Calculated properties

one-shot HSE06 on r²SCAN+rVV10 orbitals and geometries predicts that a freestanding ZrO2 membrane with (001) faces and 6 cation layers, derived from the polar oIII polymorph (Pca2_1) (polarization along the c axis, 1×2 cell, 2 added OH⁻ ions on the positive face and 2 added H⁺ ions on the negative face, 1 Y_Zr with 1 H_i in the 53 Å² cell, dopants in the outer cation layer of the positive polar surface) (remark: the same calculation in r2SCAN+rVV10 missed its lab check; includes a lasting rearrangement of the host) has a ΔE_seg of Y from the middle of the slab (favorable if < 0) of -0.888 eV per Y.

LDA on r²SCAN+rVV10 geometries predicts that an unsupported 6-cation-layer Hf0.5Zr0.5O2 (101) slab cleaved from the tetragonal P42/nmc phase (indexed on a 3.6 × 3.6 × 5.2 Å cell, Hf and Zr in alternate planes, with 2 H2O taken up on each face, doped with 2 Y for Hf and 1 O vacancy per 45 Å² cell, dopants in the outermost cation layer at the face with the higher vacuum level before doping) (remark: the same calculation in r2SCAN+rVV10 missed its lab check) has a ΔE_seg of Y from the middle of the slab (favorable if < 0) of -0.250 eV per Y.